Simulation summary

Crystal & Space group & Case & Theory & Result & expt. \\
\hline
barium strontium oxide BaSr$_{3}$O$_{4}$ & Pm$\bar{3}$m & -2% (001) biaxial strain & optB88-vdW & lowest q = 0 optical phonon frequency ν$_{opt}$ (minus sign if imaginary) 36.42 cm^-1 & - \\
scandium hafnium gallium carbide Sc$_{3}$HfGa$_{2}$C$_{2}$ & P3m1 & - & SevenNet-l3i5 (machine-learned potential) & lowest q = 0 optical phonon frequency ν$_{opt}$ (minus sign if imaginary) 62.34 cm^-1 & - \\
cesium calcium magnesium antimonide Cs$_{2}$CaMgSb$_{2}$ & P$\bar{4}$m2 & - & DFT (PBEsol) & lowest q = 0 optical phonon frequency ν$_{opt}$ (minus sign if imaginary) 47.60 cm^-1; average electronic part of the relative permittivity 7.174; directionally averaged lattice thermal conductivity κ$_{L}$ at 300 K 1.273 W/m·K; in-plane (⊥ c) lattice thermal conductivity at 300 K 1.559 W/m·K; phonon thermal conductivity along the c-axis at 300 K 0.701 W/m·K; average lattice thermal conductivity of the isotopically pure crystal at 300 K 1.282 W/m·K & - \\
calcium beryllium fluoride CaBeF$_{4}$ & I4$_{1}$/a & - & DFT (PBEsol) & lowest q = 0 optical phonon frequency ν$_{opt}$ (minus sign if imaginary) 140.2 cm^-1; average electronic part of the relative permittivity 2.254; directionally averaged long-wavelength refractive index 1.502; optical birefringence (extraordinary minus ordinary) 0.005 & CaBeF4 (I41/amd): refractive index 1.393 (at 589 nm, greatest principal value) \\